Compound	Symmetry	Case	Functional	Result
Nb1 S4 Sn1	-	isolated sheet	PBEsol	density of states within about 0.2 eV of the Fermi level 0.453 states/eV per atom
full-Heusler MnNi₂Ge	-	-	PBE	density of states within about 0.2 eV of the Fermi level 0.632 states/eV per atom; mean Fermi velocity 4.277 10⁵ m/s; spin polarisation near the Fermi level -25.11 %; largest spin moment on one atom 3.772 μB
Ba1 O6 Ti2 Zr1	R32	at 6 GPa	PBE	density of states within about 0.2 eV of the Fermi level 0.477 states/eV per atom; spin polarisation near the Fermi level 48.64 %; largest spin moment on one atom 0.532 μB
Co2 Ti1	Fd-3m	on the lattice of ZrCo2	PBEsol	density of states within about 0.2 eV of the Fermi level 1.399 states/eV per atom; spin polarisation near the Fermi level -39.54 %; largest spin moment on one atom 0.948 μB
Si2 V1 Zr1	Pmn2₁	-	LDA	density of states within about 0.2 eV of the Fermi level 0.661 states/eV per atom
TiNbC2	P4/mmm	-	LDA	density of states within about 0.2 eV of the Fermi level 0.312 states/eV per atom; mean Fermi velocity 6.489 10⁵ m/s
Ta1 W1	R-3m	-	PBEsol	density of states within about 0.2 eV of the Fermi level 1.098 states/eV per atom; mean Fermi velocity 5.071 10⁵ m/s; energy relative to the Cmmm structure 470.3 meV/atom
Be1 Hg2 O5 Zn2	C2/m	-	PBE	density of states within about 0.2 eV of the Fermi level 0.157 states/eV per atom